{"formula": "RbK2InCl4", "sg": "P2/m", "xc": "r²SCAN+rVV10", "Vzz(Rb) [×10²¹ V/m²]": -0.89, "Rb quadrupolar asymmetry parameter ηQ": 0.64, "Rb quadrupolar coupling magnitude [MHz]": 2.86, "highest nuclear quadrupole resonance frequency of rubidium [MHz]": 1.52, "Vzz(In) [×10²¹ V/m²]": -0.68, "In quadrupolar asymmetry parameter ηQ": 0.09}
{"formula": "Mg4NiBi", "sg": "Immm", "xc": "DFT-r2SCAN", "Vzz(Ni) [×10²¹ V/m²]": 2.55, "Ni quadrupolar asymmetry parameter ηQ": 0.01, "Ni quadrupolar coupling magnitude [MHz]": 10.0, "highest nuclear quadrupole resonance frequency of nickel [MHz]": 5.00, "Vzz(Bi) [×10²¹ V/m²]": 27.1, "Bi quadrupolar asymmetry parameter ηQ": 0.48}